Simulation summary

PBEsol ΔSCF on r2SCAN+rVV10 geometries gives a surface Al atom (bonded to H and 3 O; 0.6 Å above the adsorbate-free surface's top heavy atom) beside reacted trisilylamine (split into H8NSi3 (on Al and O) and H (on Al)) on bare α-Al2O3(0001) (coverage 0.73 per nm²) (remark: its lab check passed, but had no case like this; its calibration, in a metal, may not carry over; other products may be lower) an Al 2p3/2 binding energy (referenced to the vacuum level of the adsorbate-free surface, calibrated to one measured line) of 77.56 eV.